gaseous BBr3(thf)⁻ (doublet, in loosely held pieces, anion of: tribromo(tetrahydrofuran)boron) was studied in ωB97X-D3(BJ), where its minimum internuclear distance r_min(B–Br) equals 2.001 angstrom and its B–O distance equals 4.414 angstrom.

Within DFT (r2SCAN), Mo at the coincidence interface of Ru(0001) with Al-terminated α-Al2O3(0001) (area per solute 0.76 nm², supercell with 3:1 surface cells, rotation angle 30°, in-plane strains in Al₂O₃ of -1.6% and -1.6%) (remark: not checked against measurements; an idealized interface, with no sites tried inside the Al2O3; the cell's two interfaces act on each other across the thin layer) is found to have a solute free-surface segregation energy, Ru fracture surface vs bulk Ru substitutional site (negative if favourable) of -0.34 eV.

the entrance-channel complex of the gas-phase Al(CH₃)₃ + Cl → Al(CH₂)(CH₃)₂ + HCl abstraction (multiplicity = 2) was studied in PBE0-D3(BJ)//ωB97X-D3(BJ) (remark: not checked against measurements), where its ΔH_298 with respect to the isolated reactants equals -202.8 kJ/mol.

Within r2SCAN+rVV10, the P interstitial in GeAsSe in Pnna (remark: the spin is unsure; a lower state may be missing) is found to have an unpaired electron count at charge +1 of 0.0, an unpaired electron count at charge 0 of 1, an unpaired electron count at charge -1 of 0.0 and a local magnetic moment on the P atom in charge state 0, within its PAW sphere of 0.00 Bohr magnetons.

Within r2SCAN-D4//ωB97X-D3(BJ), InH⁺ formation from gas-phase InHI (e⁻ + InHI → InH⁺ + I + 2e⁻) (remark: not checked against measurements) is found to have a thermodynamic threshold (T = 0 K) of 9.73 eV.

Within PBEsol + dilute-defect thermodynamics, ditantalum silicide (Ta₂Si) in I4/mcm (off-stoichiometric, +0.2 at.% Ta) (remark: the same calculation in r2SCAN missed its lab check on diffusion in compounds) is found to have an effective activation energy of Si vacancy diffusion along the c axis at 300 °C (formation + migration) of 1.93 eV, an effective activation energy of Ta vacancy diffusion along the c axis at 300 °C (formation + migration) of 6.77 eV, a total effective activation energy Qc for diffusion parallel to the c axis by the Ta antisite/vacancy defect pair at 300 °C, sum of formation and migration terms of 2.32 eV, a total effective activation energy along c for diffusion by vacancy pairs (divacancies) at 300 °C, formation plus migration of 4.88 eV, a c-axis effective activation energy for diffusion mediated by Si interstitials at 300 °C, E_f + Em of 8.10 eV and a c-axis effective activation energy for diffusion mediated by Ta interstitials at 300 °C, E_f + Em of 7.44 eV.

Within r2SCAN+rVV10, the etch step (*O)2SiF2 + PF3(g) → (*O)SiF3 + *OPF2 (PF3 breaking the Si-O back bond) on (0001) face of alpha-quartz SiO₂ bearing 9.7 geminal silanols per square nanometer (1.44 nm² supercell) is found to have a calculated thin-slab bandgap (before the etch step, surface states included) of 6.22 eV, a calculated HOMO–LUMO gap of the thin slab at the transition state, including surface states of 3.39 eV and a calculated energy gap Eg of the thin slab with its surface states after reaction, before product desorption of 5.87 eV.

A Zn atom (bonded to 4 O; 3.21 Å from the defect) at an O vacancy holding one H (charge -1; as H on metal; the missing O was bonded to 3 In and 1 Zn; nearest metals Zn at 1.5 Å, Zn at 1.7 Å, Zn at 1.8 Å, Zn at 2.4 Å and Zn at 3.2 Å) in non-crystalline InGaZnO₄ was studied in DFT (r2SCAN) (remark: such values missed their lab check; a learned potential made the glass; metals trap two of the electrons, and in HSE06 such forms are almost never as stable as charge +1; includes a lasting rearrangement of the glass), where its C_Q(⁶⁷Zn) equals 21.0 MHz and its EFG asymmetry parameter η equals 0.37.

Within DFT (r2SCAN), wurtzite AlN doped with 16.7% Sc on the cation sites ((0001) epitaxial film, +3% biaxial strain, alloy modeled by one Al₄₀Sc₈N₄₈ SQS, polarization reversal of 48 formula units along the lowest path found without constraints) (remark: not checked against measurements) is found to have a polarization reversal barrier of 58.7 meV per formula unit.

the aqueous cleavage of the Si-C bond of Si(OH)3-CH(SiH3)2 (a cluster model of SiC or SiCO) by OH⁻ (3 further explicit waters, etchant at 1 mol/L, associative path) was studied in ωB97M-V/SMD//B3LYP-D4 (remark: this method missed its lab check), where its electronic energy ΔE of the prereaction complex referenced to the free reactants equals -86.9 kJ/mol, its TS1 electronic energy relative to the free reactants (Si-O bond forms) equals -33.5 kJ/mol, its ΔEel(separated reactants → intermediate adduct) equals -63.4 kJ/mol, its electronic energy of TS2 (Si-C bond cleavage and H transfer) relative to the separated reactants equals -11.8 kJ/mol and its electronic energy of the post-reaction complex with respect to the separated reactants equals -152.9 kJ/mol.

Ru(PF₃)₂⁺ formation from gas-phase RuH(PF₃)₂ (e⁻ + RuH(PF₃)₂ → Ru(PF₃)₂⁺ + H + 2e⁻) was studied in B2GP-PLYP-D3(BJ)//ωB97X-D3(BJ) (remark: not checked against measurements), where its thermodynamic threshold (T = 0 K) equals 10.03 eV.

[Al(C₂O₄)₃]³⁻(aq) (octahedral, singlet, ligand bound by 6 carboxyl O; ligand, in any protonation state: oxalate) was studied in B3LYP-D4/C-PCM with 12 explicit outer waters, where its average bond distance between Al and the carboxyl O of the ligand equals 1.903 angstrom, its no. of H-bonds donated to outer H₂O equals 0.00 and its number of H-bonds accepted from outer-shell waters equals 11.